Simulation summary

Formula & Method & Density of electronic states g(E) within roughly 0.4 eV on either side of the Fermi level [states/eV per atom] \\
\hline
rock salt ScS & r2SCAN & 0.525 \\